Computed values

* C6H4Br2O2S (Pc), -2% biaxial strain in the (001) plane: r2SCAN+D3(BJ)-ATM atomic volume 13.2 Å3/atom
* Co4CN (No. 43): r²SCAN (remark: doubtful: it includes the strain energy of another functional's geometry) E_f 0.17 eV atom⁻¹